compound & symmetry & method & net spin moment [μB/atom] \\
\hline
tetragonal EuZn$_2$Sn$_2$ & No. 129 & r²SCAN & 0.00 \\
rhombohedral Ba$_6$Tc$_2$ON$_6$ & No. 148 & r²SCAN & 0.13 \\